LaZn₂Al (space group Amm2, no. 38) by DFT-r2SCAN -> dip position in the reflection spectrum 740 nm, R at the reflectance dip 59 %
LiBaLaS₃ (space group Pnma, no. 62) by DFT-HSE06 -> calculated minimum direct energy gap 2.73 eV, calculated band gap including spin-orbit coupling 2.70 eV
SrSb2F12 (space group C2) by r2SCAN+rVV10 -> Pugh ratio (K/G) 2.90, longitudinal sound velocity 2.42 km s⁻¹, transverse acoustic velocity 1.18 km s⁻¹, average sound velocity 1.32 km s⁻¹, Debye temperature (ΘD) 160 K, minimal lattice thermal conductivity (k_min) 0.44 W/(m K)
Ba2AuP3 (space group P21/c) by r2SCAN+rVV10 -> average Ba Bader charge 1.35 e, average Au Bader charge -0.54 e, average P Bader charge -0.72 e